Calculated properties

Formula  Space group  Case  Theory  Remark  Result  experiment
Au2Pd10SeS  I4/mmm, No. 139  under uniaxial strain of +2% in the [001] direction  M06-SX  -  density of states within about 0.4 eV of the Fermi energy 0.331 states/eV per atom  -
Mn2Co3Si  P63/mmc  -  PET-OMat-S (machine-learned potential)  -  elastic stiffness c44 58.23 GPa; ν (Hill average) 0.311; longitudinal wave velocity of the polycrystalline aggregate 5.244 km s⁻¹; polycrystalline transverse sound velocity 2.746 km s⁻¹; Debye temperature (elastic) 400.5 K  -
GeSnC  F222, No. 22  -  BEEF-vdW  -  calculated energy band gap 0.00 eV  -
Sn2SiGe2  Cm, No. 8  -  PET-OMAD-S (machine-learned potential)  -  average volume per atom 26.5 Å³ per atom  -
InYN2  C2/m, No. 12  -  HSE06@PBE  -  calculated minimum direct energy gap 2.389 eV  -
GeSeS  P4/mbm, No. 127  -  DFT-PBEsol  -  lowest Γ-point phonon frequency excluding acoustic modes (imaginary reported as negative) -73.78 cm-1  -
Cu7Co2  P-31m, No. 162  -  SCAN+rVV10  -  density of states within about 0.2 eV of the Fermi energy 0.463 states/eV per atom; spin polarization P close to the Fermi level -37.75 %; largest local spin magnetic moment μ_spin 1.832 μB  -
ZrScN  P-6m2, No. 187  -  PET-MAD-S 1.6 (machine-learned potential)  without LO-TO splitting  highest optical phonon frequency at Γ 541 cm-1  -
InAs7O12  P1, No. 1  -  PBEsol+D3  doubtful: it includes the strain energy of another functional's geometry  E_form -1.07 eV/atom  -
Zn3Pt5  Cmmm, No. 65  under uniaxial strain of -1% in the [001] direction  DFT-r2SCAN  -  largest Pt–ligand distance in the first coordination shell 2.820 Å; average transverse strain 0.396 %  -
Mo3W2Nb3  Immm, No. 71  ε_biax = -2% in the (001) plane  PET-OMat-S (machine-learned potential)  -  energy relative to the unstrained structure 15.05 meV per atom; average in-plane stress (tensile positive) -7.484 GPa  -
Sn8Ge7Si  P3m1, No. 156  ε_biax = +1.5% in the (11-20) plane  DFT-PBEsol  -  average volume per atom 28.9 Å³ per atom  -
SnCdPb2Te4  P-1, No. 2  -  BEEF-vdW  doubtful: it includes the strain energy of another functional's geometry  relative energy vs. Cmmm ordering -4.843 meV per atom  -
Sn2Ir  C2/m, No. 12  -  DFT-r2SCAN  -  average Sn-site bond length (first coordination sphere) 2.906 Å  -
RbAlBiH  P3m1  -  DFT-r2SCAN  -  Hill-averaged shear modulus GH 16.22 GPa; Hill Young's modulus EH 39.95 GPa; elastic stiffness c11 64.95 GPa; elastic stiffness c12 18.87 GPa; elastic stiffness c13 11.45 GPa  -
KNbO3  Pm-3m  at 4 GPa  LAK  doubtful  directionally averaged hole effective mass (harmonic mean) 1.557 m_e  -
MoTaCr2C4  Pmm2, No. 25  Pmm2 chemical order, 67% hetero-pairs  DFT-r2SCAN  -  lattice constant a 2.853 Å; unit-cell parameter b 5.487 Å; c 4.947 Å; density 9.198 g/cm3; mean nearest-neighbor separation 2.093 Å  -
Mn2SeTe  P3m1, No. 156  keeping the Cd2SeTe lattice  HISS  -  bulk modulus 36 GPa  -
BeSnMg2Se4  C2/m, No. 12  -  PET-OMat-S+D3(BJ) (machine-learned potential)  without LO-TO splitting  highest optical phonon frequency at Γ 318 cm-1  -
Zn2Cd3MgTe6  P3m1, No. 156  -  DFT-HSE06  -  calculated energy band gap 1.74 eV  -
CsBrF6  R-3m  +3% uniaxial strain along [0001]  DFT-r2SCAN  doubtful  directionally averaged hole effective mass (harmonic mean) 5.540 m_e  -
cubic ReO3  Pm-3m, No. 221  -  SG4  -  density of states within about 0.4 eV of the Fermi energy 0.223 states/eV per atom; Hill-averaged shear modulus GH 131.3 GPa; Hill Young's modulus EH 336.8 GPa; ν (Hill average) 0.282; longitudinal wave velocity of the polycrystalline aggregate 7.718 km s⁻¹; polycrystalline transverse sound velocity 4.249 km s⁻¹  shear modulus = 110.4 GPa (cubic, 300 K, Hill average from single-crystal elastic constants, ultrasonic pulse), Poisson's ratio = 0.212 (cubic, 300 K, Hill average from single-crystal elastic constants, ultrasonic pulse)
Ti7P3  P63mc, No. 186  -  DFT-r2SCAN  -  calculated energy band gap 0.00 eV  -
S  C2/c, No. 15  external pressure of 4 GPa  PBEsol0  -  calculated minimum direct energy gap 3.738 eV  -
TaNi6Cd  P4/mmm  -1% biaxial strain in the (001) plane  DFT-r2SCAN  -  average volume per atom 12.2 Å³ per atom  -
Co3Ge2Se2  R-3m  on the lattice of Co3Ge2S2  DFT-PBEsol  -  mean nearest-neighbor separation 2.283 Å; ⟨dNN⟩ (Se site, 3-fold coordination) 2.197 Å  -
NbZr2B4  Immm, No. 71  keeping the Ti2NbB4 lattice  DFT-r2SCAN  -  mean nearest-neighbor separation 2.010 Å; ⟨dNN⟩ (Zr site, 7-fold coordination) 2.415 Å  -
Y3CoZn2  P4/mmm  -  DFT (LDA)  doubtful: it includes the strain energy of another functional's geometry  E_form -0.22 eV/atom  -
Nb2Br7Cl  Cm, No. 8  -  rVV10  -  bulk modulus 20 GPa  -
face-centered cubic Pt  -  -  DFT (LDA)  -  density of states within about 0.2 eV of the Fermi energy 1.780 states/eV per atom; mean Fermi speed 4.411 10⁵ m/s  -
VTe2  Pa-3  -  DFT (LDA)  -  bulk modulus 75 GPa  -
PbSr3H2  Cmcm, No. 63  -  DFT-r2SCAN  -  density 4.753 g/cm3; mean nearest-neighbor separation 2.608 Å; lattice constant a 9.570 Å; unit-cell parameter b 12.38 Å; c 5.569 Å; average Sr-site bond length (first coordination sphere) 2.423 Å  -